Simulation summary

With one-shot HSE06 on r2SCAN+rVV10 orbitals and geometries, we obtain for a free-standing (110) film of 8 cation layers cut from polar orthorhombic (Pca21) HfO2 (polar axis c, with 3 H2O taken up on each face per 36 Å² cell) (remark: not checked against measurements) an E<sub>rel</sub> w.r.t. monoclinic P21/c bulk and H<sub>2</sub>O(g) at 0 K of -4.9 meV per cation and a bulk energy of the parent phase with respect to monoclinic P21/c bulk of 71.9 meV per cation.
With LDA on r2SCAN+rVV10 geometries, we obtain for an m-Hf<sub>0.5</sub>Zr<sub>0.5</sub>O<sub>2</sub> (111) slab in vacuum (P21/c, 3 cation layers) (Hf and Zr in alternate planes, with 4 H2O taken up on each face per 49 Å² cell) (remark: not checked against measurements) an E<sub>rel</sub> w.r.t. monoclinic P21/c bulk and H<sub>2</sub>O(g) at 0 K of -268.8 meV per cation.
Calculations on an m-ZrO<sub>2</sub> (-101) slab in vacuum (P21/c, 8 cation layers) (with 5 H2O taken up on each face per 35 Å² cell) with one-shot HSE06 on r2SCAN+rVV10 orbitals and geometries (remark: not checked against measurements) yield an E<sub>rel</sub> w.r.t. monoclinic P21/c bulk and H<sub>2</sub>O(g) at 0 K of -165.6 meV per cation.